Computed values

reaction [WO₂(C₃H₂O₄)(OH)(H₂O)]⁻(aq) ⇌ [WO₂(C₃H₂O₄)(OH)₂]²⁻(aq) + H⁺(aq), ligand, in any protonation state: malonate | LC-ωPBE-D3(BJ)/SMD//B3LYP-D4 with no outer waters and a literature proton hydration energy (remark: the same calculation in ωB97M-V/SMD missed its lab check; the method's mean absolute error on like measurements is 4.1 log units) | pKa at 25 °C: 6.6
deprotonation of [MoO(H₂O)₅]²⁺ in water to give [Mo(OH)₃(H₂O)₃]⁺ and H⁺ | LC-ωPBE-D3(BJ)/SMD//B3LYP-D4 with no outer waters and a literature proton hydration energy (remark: the same calculation in ωB97M-V/SMD missed its lab check; the method's mean absolute error on like measurements is 4.1 log units) | pKa at 25 °C: 0.2
acid dissociation [PbF₂(H₂O)] ⇌ [PbF₂(OH)]⁻ + H⁺ in water | ωB97M-V/SMD//B3LYP-D4 with 12 explicit outer waters plus a DLPNO-CCSD(T) correction found without them (remark: the same calculation in ωB97M-V/SMD missed its lab check; the method's mean absolute error on like measurements is 1.9 log units) | pKa at 25 °C: 8.4
acid dissociation [Zr(OH)₄(H₂O)₂] ⇌ [Zr(OH)₅(H₂O)]⁻ + H⁺ in water | PBE0-D3(BJ)/SMD//B3LYP-D4 with 12 explicit outer waters (remark: the same calculation in ωB97M-V/SMD missed its lab check; the method's mean absolute error on like measurements is 2.2 log units) | pKa at 25 °C: 6.7
aqueous equilibrium HS⁻ ⇌ S²⁻ + H⁺, ligand, in any protonation state: sulfide | ωB97M-V/SMD//B3LYP-D4 with 12 explicit outer waters plus a DLPNO-CCSD(T) correction found without them (remark: the method's mean absolute error on like measurements is 1.0 log units) | pKa at 25 °C: 18.9
acid dissociation [Hf(C₄H₃O₆)(OH)(H₂O)₃] ⇌ [Hf(C₄H₃O₆)(OH)₂(H₂O)]⁻ + H₂O + H⁺ in aqueous solution, ligand, in any protonation state: L-tartrate | ωB97M-V/C-PCM//B3LYP-D4 with no outer waters and a literature proton hydration energy (remark: the same calculation in ωB97M-V/SMD missed its lab check) | pKa at 25 °C: -1.9
reaction [Ni(C₂H₅O₇P₂)(H₂O)₄]⁻(aq) ⇌ [Ni(C₂H₄O₇P₂)(H₂O)₄]²⁻(aq) + H⁺(aq), ligand, in any protonation state: 1-hydroxyethane-1,1-diphosphonate | ωB97M-V/SMD//B3LYP-D4 with no outer waters and a literature proton hydration energy (remark: this method missed its lab check; the method's mean absolute error on like measurements is 4.1 log units) | pKa at 25 °C: 8.5 | standard Gibbs energy of reaction at 25 °C: 48.5 kJ/mol
acid dissociation [Co(OH)₃(H₂O)₃] ⇌ [Co(OH)₄(H₂O)₂]⁻ + H⁺ in water | ωB97M-V/C-PCM//B3LYP-D4 with no outer waters and a literature proton hydration energy (remark: the same calculation in ωB97M-V/SMD missed its lab check) | pKa at 25 °C: 13.0
acid dissociation [MoO₂F(OH)(H₂O)₂] ⇌ [MoO₃F(H₂O)]⁻ + H₂O + H⁺ in aqueous solution | PBE0-D3(BJ)/SMD//B3LYP-D4 with no outer waters and a literature proton hydration energy (remark: the same calculation in ωB97M-V/SMD missed its lab check; the method's mean absolute error on like measurements is 4.1 log units) | pKa at 25 °C: 1.2
deprotonation of [In(HSO₄)(H₂O)₅]²⁺ in water to give [In(SO₄)(H₂O)₅]⁺ and H⁺, ligand, in any protonation state: sulfate | r2SCAN-D4/SMD//B3LYP-D4 with no outer waters and a literature proton hydration energy (remark: the same calculation in ωB97M-V/SMD missed its lab check; the method's mean absolute error on like measurements is 4.0 log units) | pKa at 25 °C: -7.9
the aqueous equilibrium [Ce(HO2)(H2O)6]²⁺ ⇌ [Ce(HO2)(OH)(H2O)5]⁺ + H⁺, ligand, in any protonation state: peroxide | r2SCAN-D4/SMD//B3LYP-D4 with no outer waters and a literature proton hydration energy (remark: the same calculation in ωB97M-V/SMD missed its lab check; the method's mean absolute error on like measurements is 4.0 log units; Ce's f orbital was held fixed, which can move it by several kJ/mol) | pKa at 25 °C: 10.8
deprotonation of [In(H₃SiO₄)(H₂O)₅]²⁺ in water to give [In(H₃SiO₄)(OH)(H₂O)₄]⁺ and H⁺, ligand, in any protonation state: silicate | ωB97M-V/SMD//B3LYP-D4 with 12 explicit outer waters (remark: this method missed its lab check; the method's mean absolute error on like measurements is 1.6 log units) | pKa at 25 °C: 1.8 | standard Gibbs energy of reaction at 25 °C: 10.1 kJ/mol
aqueous equilibrium [CoF3(H2O)2]⁻ ⇌ [CoF3(OH)]²⁻ + H2O + H⁺ | ωB97M-V/SMD//B3LYP-D4 with no outer waters and a literature proton hydration energy (remark: this method missed its lab check; the method's mean absolute error on like measurements is 4.1 log units) | pKa at 25 °C: 10.5 | standard Gibbs energy of reaction at 25 °C: 59.9 kJ/mol
the aqueous equilibrium [Ge(H2O)4]²⁺ ⇌ [Ge(OH)(H2O)2]⁺ + H2O + H⁺ | PBE0-D3(BJ)/SMD//B3LYP-D4 with 12 explicit outer waters (remark: the same calculation in ωB97M-V/SMD missed its lab check; the method's mean absolute error on like measurements is 2.2 log units) | pKa at 25 °C: -2.8
acid dissociation [Cu(HO₂)(H₂O)₄]⁺ ⇌ [Cu(HO₂)(OH)(H₂O)₃] + H⁺ in water, ligand, in any protonation state: peroxide | LC-ωPBE-D3(BJ)/SMD//B3LYP-D4 with no outer waters and a literature proton hydration energy (remark: the same calculation in ωB97M-V/SMD missed its lab check; the method's mean absolute error on like measurements is 4.1 log units) | pKa at 25 °C: 9.9
deprotonation of [In(C₂H₃O₂)(H₂O)₅]²⁺ in water to give [In(C₂H₃O₂)(OH)(H₂O)₄]⁺ and H⁺, ligand, in any protonation state: acetate | r2SCAN-D4/SMD//B3LYP-D4 with 12 explicit outer waters (remark: the same calculation in ωB97M-V/SMD missed its lab check; the method's mean absolute error on like measurements is 2.6 log units) | pKa at 25 °C: 1.6
aqueous ionization of [Cu(H₃SiO₄)(H₂O)₅]⁺ to [Cu(H₃SiO₄)(OH)(H₂O)₃] and H⁺ accompanied by H₂O loss, ligand, in any protonation state: silicate | ωB97M-V/SMD//B3LYP-D4 with no outer waters and a literature proton hydration energy (remark: this method missed its lab check; the method's mean absolute error on like measurements is 4.1 log units) | pKa at 25 °C: 5.1 | standard Gibbs energy of reaction at 25 °C: 29.3 kJ/mol
the aqueous equilibrium [FeF3(H2O)3] ⇌ [FeF3(OH)(H2O)2]⁻ + H⁺ | PBE0-D3(BJ)/SMD//B3LYP-D4 with 12 explicit outer waters (remark: the same calculation in ωB97M-V/SMD missed its lab check; the method's mean absolute error on like measurements is 2.2 log units) | pKa at 25 °C: 4.7
H⁺ release from [Ru(C₆H₅N₃)(H₂O)₅]³⁺ to form [Ru(C₆H₅N₃)(OH)(H₂O)₄]²⁺ in aqueous solution, ligand, in any protonation state: benzotriazole | PBE0-D3(BJ)/SMD//B3LYP-D4 with no outer waters and a literature proton hydration energy (remark: the same calculation in ωB97M-V/SMD missed its lab check; the method's mean absolute error on like measurements is 4.1 log units) | pKa at 25 °C: -5.9
acid dissociation [Zn(C₅H₇O₂)(H₂O)₄]⁺ ⇌ [Zn(C₅H₇O₂)(OH)(H₂O)₃] + H⁺ in water, ligand, in any protonation state: acetylacetonate | ωB97M-V/SMD//B3LYP-D4 with no outer waters and a literature proton hydration energy (remark: this method missed its lab check; the method's mean absolute error on like measurements is 4.1 log units) | pKa at 25 °C: 9.7 | standard Gibbs energy of reaction at 25 °C: 55.2 kJ/mol
acid dissociation equilibrium C₄H₇NO₄ ⇌ H⁺ + C₄H₆NO₄⁻ in aqueous solution, ligand, in any protonation state: L-aspartate | r2SCAN-D4/SMD//B3LYP-D4 with no outer waters and a literature proton hydration energy (remark: the same calculation in ωB97M-V/SMD missed its lab check; the method's mean absolute error on like measurements is 3.4 log units) | pKa at 25 °C: 7.0
acid dissociation equilibrium CH₂N₄ ⇌ H⁺ + CHN₄⁻ in aqueous solution, ligand, in any protonation state: tetrazolate | r2SCAN-D4/SMD//B3LYP-D4 with no outer waters and a literature proton hydration energy (remark: the same calculation in ωB97M-V/SMD missed its lab check; the method's mean absolute error on like measurements is 3.4 log units) | pKa at 25 °C: 7.8
deprotonation of [FeCl(H₂O)₅]²⁺ in water to give [FeCl(OH)(H₂O)₄]⁺ and H⁺ | r2SCAN-D4/SMD//B3LYP-D4 with 12 explicit outer waters (remark: the same calculation in ωB97M-V/SMD missed its lab check; the method's mean absolute error on like measurements is 2.6 log units) | pKa at 25 °C: 1.7
acid dissociation [ReO₂(O₂)(OH)(H₂O)] ⇌ [ReO₃(O₂)]⁻ + H₂O + H⁺ in aqueous solution, ligand, in any protonation state: peroxide | LC-ωPBE-D3(BJ)/SMD//B3LYP-D4 with no outer waters and a literature proton hydration energy (remark: the same calculation in ωB97M-V/SMD missed its lab check; the method's mean absolute error on like measurements is 4.1 log units) | pKa at 25 °C: -7.4
aqueous ionization of [Cu(C₃H₄N₂)(H₂O)₂]⁺ to [Cu(C₃H₄N₂)(OH)] and H⁺ accompanied by H₂O loss, ligand, in any protonation state: imidazole | ωB97M-V/SMD//B3LYP-D4 with no outer waters and a literature proton hydration energy (remark: this method missed its lab check; the method's mean absolute error on like measurements is 4.1 log units) | pKa at 25 °C: 5.7 | standard Gibbs energy of reaction at 25 °C: 32.7 kJ/mol
the aqueous equilibrium [WO2(C2O4)(OH)(H2O)]⁻ ⇌ [WO2(C2O4)(OH)2]²⁻ + H⁺, ligand, in any protonation state: oxalate | LC-ωPBE-D3(BJ)/SMD//B3LYP-D4 with no outer waters and a literature proton hydration energy (remark: the same calculation in ωB97M-V/SMD missed its lab check; the method's mean absolute error on like measurements is 4.1 log units) | pKa at 25 °C: 5.4
acid dissociation [Ru(OH)₄(H₂O)₂] ⇌ [Ru(OH)₅(H₂O)]⁻ + H⁺ in water | r2SCAN-D4/SMD//B3LYP-D4 with no outer waters and a literature proton hydration energy (remark: the same calculation in ωB97M-V/SMD missed its lab check; the method's mean absolute error on like measurements is 4.0 log units) | pKa at 25 °C: 7.9
reaction [SiF₄(OH)(H₂O)]⁻(aq) ⇌ [SiF₄(OH)₂]²⁻(aq) + H⁺(aq) | PBE0-D3(BJ)/SMD//B3LYP-D4 with 12 explicit outer waters (remark: the same calculation in ωB97M-V/SMD missed its lab check; the method's mean absolute error on like measurements is 2.2 log units) | pKa at 25 °C: 8.0
H⁺ release from [Co(C₂H₃N₃)(H₂O)₅]³⁺ to form [Co(C₂H₃N₃)(OH)(H₂O)₄]²⁺ in aqueous solution, ligand, in any protonation state: 1,2,4-triazole | r2SCAN-D4/SMD//B3LYP-D4 with 12 explicit outer waters (remark: the same calculation in ωB97M-V/SMD missed its lab check; the method's mean absolute error on like measurements is 2.6 log units) | pKa at 25 °C: 1.4
the aqueous equilibrium [MoO3(OH)]⁻ ⇌ [MoO4]²⁻ + H⁺ | r2SCAN-D4/SMD//B3LYP-D4 with no outer waters and a literature proton hydration energy (remark: the same calculation in ωB97M-V/SMD missed its lab check; the method's mean absolute error on like measurements is 4.0 log units) | pKa at 25 °C: 10.0
aqueous ionization of [Zn(OH)(H₂O)₅]⁺ to [Zn(OH)₂(H₂O)₃] and H⁺ accompanied by H₂O loss | PBE0-D3(BJ)/SMD//B3LYP-D4 with no outer waters and a literature proton hydration energy (remark: the same calculation in ωB97M-V/SMD missed its lab check; the method's mean absolute error on like measurements is 4.1 log units) | pKa at 25 °C: 9.3
the aqueous equilibrium [TaF2(OH)3(H2O)] ⇌ [TaF2(OH)4]⁻ + H⁺ | ωB97M-V/SMD//B3LYP-D4 with 12 explicit outer waters (remark: this method missed its lab check; the method's mean absolute error on like measurements is 1.6 log units) | pKa at 25 °C: 5.5 | standard Gibbs energy of reaction at 25 °C: 31.3 kJ/mol